DFT results

DFT (LDA) predicts that Al3PAs2 (I-4m2) has a vt (polycrystal) of 3.654 km s⁻¹ and a Debye temperature from elastic constants of 434.8 K. DFT (PBE) gives WZ indium phosphide a vt (polycrystal) of 2.595 km s⁻¹ and a Debye temperature from elastic constants of 288.9 K. As measured, InP (zincblende, F-43m) has a transverse speed of sound of 3.1 km/s (300 K) and a Debye temperature of 321 K (0 K). rigid-ion Morse (force field) gives CaZnO2 (R3m) (R3m order with 38% unlike pairs) a vt (polycrystal) of 3.560 km s⁻¹ and a Debye temperature from elastic constants of 528.4 K. DFT (PBE) gives spinel cadmium indate a vt (polycrystal) of 2.585 km s⁻¹ and a Debye temperature from elastic constants of 354.4 K. DFT (PBE) predicts that AlAsGa2P2 (P3m1) has a vt (polycrystal) of 3.469 km s⁻¹ and a Debye temperature from elastic constants of 410.2 K. r2SCAN+rVV10 predicts that BCT-zinc oxide has a vt (polycrystal) of 2.428 km s⁻¹ and a Debye temperature from elastic constants of 354.8 K. As measured, ZnO (wurtzite, P63mc) has a transverse speed of sound of 2945 m/s, or 2.945 km/s and a Debye temperature of 415.8 K (single crystal, 293 K, from elastic constants, ultrasonic pulse). MACE-MPA-0 (machine-learned potential) gives C2HfNb (Imma) a vt (polycrystal) of 4.361 km s⁻¹ and a Debye temperature from elastic constants of 629.4 K. DFT (PBEsol) gives AsIn2N (P-4m2) a vt (polycrystal) of 2.045 km s⁻¹ and a Debye temperature from elastic constants of 247.7 K. DFT (r2SCAN) gives ordered GaP0.75As0.25 (Pm) a vt (polycrystal) of 3.513 km s⁻¹ and a Debye temperature from elastic constants of 421.2 K. DFT (PBE) gives ordered Na0.25K0.75H (Pmmm) a vt (polycrystal) of 2.784 km s⁻¹ and a Debye temperature from elastic constants of 332.6 K. PBEsol+D3 predicts that ordered AlAs0.5Sb0.5 (P3m1) has a vt (polycrystal) of 2.857 km s⁻¹ and a Debye temperature from elastic constants of 320.0 K. DFT (PBEsol) predicts that CHfNV (P4/mmm) has a vt (polycrystal) of 4.315 km s⁻¹ and a Debye temperature from elastic constants of 650.7 K.